Computed values

r2SCAN run on intermetallic CaAl4 (space group I4/mmm) finished: superconducting temperature at other mu star (0.10) = 0.76 K, superconducting temperature at other mu star (0.16) = 0.13 K
r2SCAN run on L10 ZnPd finished: superconducting temperature at other mu star (0.10) = 0.00 K, superconducting temperature at other mu star (0.16) = 0.00 K
PBEsol+SOC run on intermetallic Ca2Pt2Cd (space group Immm) finished: superconducting temperature at other mu star (0.10) = 0.00 K, superconducting temperature at other mu star (0.16) = 0.00 K
r2SCAN run on nickel copper antimonide NiCuSb2 (space group P-3m1) finished: superconducting temperature at other mu star (0.10) = 0.00 K, superconducting temperature at other mu star (0.16) = 0.00 K
r2SCAN run on intermetallic La4Rh7Bi6 (space group Im-3m) finished: superconducting temperature at other mu star (0.10) = 1.5 K, superconducting temperature at other mu star (0.16) = 0.49 K
r2SCAN run on RhPdGe2 (space group Pmc21) finished: superconducting temperature at other mu star (0.10) = 1.5 K, superconducting temperature at other mu star (0.16) = 0.41 K
r2SCAN run on 211 MAX phase vanadium aluminium carbide finished: superconducting temperature at other mu star (0.10) = 0.64 K, superconducting temperature at other mu star (0.16) = 0.00 K
PBEsol+SOC run on Sc4Sb3Se (space group Cmmm) finished: superconducting temperature at other mu star (0.10) = 0.00 K, superconducting temperature at other mu star (0.16) = 0.00 K